SevenNet-l3i5 (machine-learned potential) predicts that ScIn₃AlN₅ [Imm2, #44] has a modulus of rigidity (Hill average) of 52.19 GPa, a modulus of elasticity (Hill average) of 138.7 GPa, a Hill-averaged Poisson ratio of 0.329, a polycrystalline longitudinal sound velocity of 6.080 km/s, a transverse elastic wave velocity in the polycrystal of 3.069 km/s and a Debye temperature from elastic constants of 419.4 K.

SevenNet-l3i5 (machine-learned potential) gives Ba₂Cu₂NiO₂Se₂ [I4/mmm, #139] a modulus of rigidity (Hill average) of 29.87 GPa, a modulus of elasticity (Hill average) of 77.73 GPa, an elastic tensor component C11 of 120.9 GPa, an elastic tensor component C12 of 35.38 GPa, an elastic tensor component C13 of 49.88 GPa and an elastic tensor component C33 of 80.42 GPa.

MACE-MPA-0 (machine-learned potential) gives TaOsAgO₆ [P312, #149] a modulus of rigidity (Hill average) of 24.74 GPa, a modulus of elasticity (Hill average) of 65.31 GPa, an elastic tensor component C11 of 151.0 GPa, an elastic tensor component C12 of 72.03 GPa, an elastic tensor component C13 of 32.08 GPa and an elastic tensor component C33 of 56.49 GPa.

PET-OMAD-S (machine-learned potential) gives La₂Pt₃Hg₃ [Amm2, #38] a modulus of rigidity (Hill average) of 24.94 GPa, a modulus of elasticity (Hill average) of 68.09 GPa, a Hill-averaged Poisson ratio of 0.365, a polycrystalline longitudinal sound velocity of 2.919 km/s, a transverse elastic wave velocity in the polycrystal of 1.345 km/s and a Debye temperature from elastic constants of 160.9 K.

SevenNet-0 (machine-learned potential) gives HfIrAu [Cmcm, #63] a modulus of rigidity (Hill average) of 30.22 GPa, a modulus of elasticity (Hill average) of 85.83 GPa, a Hill-averaged Poisson ratio of 0.420, a polycrystalline longitudinal sound velocity of 3.544 km/s, a transverse elastic wave velocity in the polycrystal of 1.315 km/s and a Debye temperature from elastic constants of 169.6 K.

GGA-PBEsol gives Sc₄AlSiNO₈ [P2₁/c, #14] a modulus of rigidity (Hill average) of 66.77 GPa, a modulus of elasticity (Hill average) of 175.6 GPa, a Hill-averaged Poisson ratio of 0.315, a polycrystalline longitudinal sound velocity of 8.215 km/s and a transverse elastic wave velocity in the polycrystal of 4.268 km/s.

MACE-MPA-0 (machine-learned potential) predicts that Ba₂ScAuO₆ [Fm3̄m, #225] has a modulus of rigidity (Hill average) of 70.03 GPa, a modulus of elasticity (Hill average) of 179.0 GPa, an elastic tensor component C11 of 235.9 GPa, an elastic tensor component C12 of 83.45 GPa, an elastic tensor component C44 of 66.18 GPa and a Hill-averaged Poisson ratio of 0.278.

MACE-MPA-0 (machine-learned potential) predicts that CdSc₂Ni [P4/mmm, #123] has a modulus of rigidity (Hill average) of 37.48 GPa, a modulus of elasticity (Hill average) of 96.60 GPa, an elastic tensor component C11 of 131.9 GPa, an elastic tensor component C12 of 49.53 GPa, an elastic tensor component C13 of 59.57 GPa and an elastic tensor component C33 of 92.01 GPa.

MACE-MPA-0 (machine-learned potential) predicts that Sc₄SnSbTe₂ [P2/m, #10] has a modulus of rigidity (Hill average) of 35.64 GPa, a modulus of elasticity (Hill average) of 89.18 GPa, a Hill-averaged Poisson ratio of 0.251, a polycrystalline longitudinal sound velocity of 4.439 km/s, a transverse elastic wave velocity in the polycrystal of 2.559 km/s and a Debye temperature from elastic constants of 286.4 K.

PET-OMAD-S (machine-learned potential) predicts that Sc₄AsTeSeS [P2/m, #10] has a modulus of rigidity (Hill average) of 52.10 GPa, a modulus of elasticity (Hill average) of 130.0 GPa, a Hill-averaged Poisson ratio of 0.247, a polycrystalline longitudinal sound velocity of 5.529 km/s, a transverse elastic wave velocity in the polycrystal of 3.203 km/s and a Debye temperature from elastic constants of 388.8 K.

SevenNet-l3i5 (machine-learned potential) gives Y₂ScAlO₆ [R3̄, #148] a modulus of rigidity (Hill average) of 68.33 GPa, a modulus of elasticity (Hill average) of 176.4 GPa, an elastic tensor component C11 of 301.9 GPa, an elastic tensor component C12 of 131.4 GPa, an elastic tensor component C13 of 52.74 GPa and an elastic tensor component C33 of 224.9 GPa.

PET-OMAD-S (machine-learned potential) gives simple cubic silicon a modulus of rigidity (Hill average) of 39.27 GPa, a modulus of elasticity (Hill average) of 104.1 GPa, an elastic tensor component C11 of 240.6 GPa, an elastic tensor component C12 of 28.63 GPa, an elastic tensor component C44 of 17.18 GPa and a Hill-averaged Poisson ratio of 0.325. Experiment gives Si (Fd-3m) a shear modulus of 66.2 GPa and a Poisson's ratio of 0.23 (polycrystal). Experiment gives Si (phase not stated) a Young's modulus of 165 GPa (melt-infiltrated phase in composite matrix, nanoindentation).

PET-OMat-S (machine-learned potential) gives HfZr3Pb2As2 [P-6m2] a modulus of rigidity (Hill average) of 29.64 GPa, a modulus of elasticity (Hill average) of 80.29 GPa, a highest phonon frequency at q = 0 for the cell used in the calculation of 255.4 cm^-1, an energy relative to the P3m1 ordering of 0.219 meV/atom, a Hill-averaged Poisson ratio of 0.354 and a polycrystalline longitudinal sound velocity of 3.781 km/s.

MACE-MPA-0 (machine-learned potential) gives Au₅Ge [R32, #155] a modulus of rigidity (Hill average) of 6.49 GPa, a modulus of elasticity (Hill average) of 19.11 GPa, an elastic tensor component C11 of 132.2 GPa, an elastic tensor component C12 of 118.7 GPa, an elastic tensor component C13 of 105.2 GPa and an elastic tensor component C33 of 132.7 GPa.

MACE-MPA-0 (machine-learned potential) predicts that Pd₂Co₃In₂ [C2/m, #12] has a modulus of rigidity (Hill average) of 33.07 GPa, a modulus of elasticity (Hill average) of 90.80 GPa, a Hill-averaged Poisson ratio of 0.373, a polycrystalline longitudinal sound velocity of 4.085 km/s, a transverse elastic wave velocity in the polycrystal of 1.840 km/s and a Debye temperature from elastic constants of 250.3 K.

MACE-MPA-0 (machine-learned potential) predicts that Sc₃PtGa₅ [P6̄2m, #189] has a modulus of rigidity (Hill average) of 50.63 GPa, a modulus of elasticity (Hill average) of 129.2 GPa, an elastic tensor component C11 of 150.8 GPa, an elastic tensor component C12 of 57.38 GPa, an elastic tensor component C13 of 75.54 GPa and an elastic tensor component C33 of 147.3 GPa.